When VMo3S8 in P-6m2 is calculated with rev-vdW-DF2, the density is 4.666 g/cm³, the mean distance to the nearest neighbour is 2.395 Å, the lattice constant a is 3.166 Å, the lattice constant c is 24.40 Å and the mean distance from the V site to its 6 nearest neighbours is 2.353 Å. When Au₂WS₄ in #46 is calculated with rev-vdW-DF2, the density is 7.412 g/cm³, the mean distance to the nearest neighbour is 2.274 Å, the lattice constant a is 7.946 Å, the lattice constant b is 7.796 Å and the lattice constant c is 10.21 Å. When Cs₄SnS₄ in #215 (ε_[110] = +1.5%, uniaxial) is calculated with GGA-PBE, the density is 3.558 g/cm³, the mean distance to the nearest neighbour is 2.930 Å, the shortest distance from S to its first shell of neighbours is 2.438 Å, the longest distance from S to its first shell of neighbours is 2.439 Å and the mean transverse strain is -0.452 %. We ran r²SCAN on ordered Ge₀.₅Si₀.₅ in #225 and found that its density is 4.750 g/cm³, its mean distance to the nearest neighbour is 2.601 Å, its lattice constant a is 5.203 Å and its mean distance from the Si site to its 6 nearest neighbours is 2.601 Å.